* Co1 Rh5 (P4/mmm), at 1.5 gigapascals: r²SCAN (remark: doubtful) calculated band gap Eg 0.0 eV
* K1 Po2 Sc1 (P6_3/mmc): SG4 (remark: doubtful: it includes the strain energy of another functional's geometry) E_f -0.9 eV/atom
* Cs2 Li1 Sb1 (F-43m): HSE cell volume per atom 39 Å³/atom
* Ca1 Ge1 Si1 Zn2 (Cmcm): optB88-vdW (remark: doubtful: it includes the strain energy of another functional's geometry) E_f -0.3 eV/atom